First-principles data

Crystal  Symmetry  System  Theory  Result
Cs2LiYbI6  Fm-3m  -  r²SCAN+rVV10  calculated electronic band gap E_g with SOC included 0.00 eV
Sr2MnCu3As4  P-4m2  -  r²SCAN  plasma frequency ω_p 4.28 eV; Fermi velocity v_F (rms) 9.73 ×10⁵ m/s; product of resistivity and mean free path 29.0 ×10⁻¹⁶ Ω m²; ħω_p,min 0.35 eV; ω_p,max 5.23 eV; product of bulk resistivity and mean free path (ρ_0λ) along the optimal axis 19.4 ×10⁻¹⁶ Ω m²
C32H20Cl4Cu2N2O8  C2/m  -  r²SCAN+rVV10  atomic volume 11.8 Å3/atom
GdNiAl  P-62m  155Gd Mössbauer spectroscopy  r²SCAN  gadolinium isomer shift δ_IS (rel. to source in SmPd3 matrix) 0.21 mm/s; Mössbauer quadrupole coupling of gadolinium 3.54 mm/s; electric field gradient V_zz at Gd 8.03 ×10²¹ V/m²; gadolinium electric field gradient (EFG) asymmetry parameter 0.74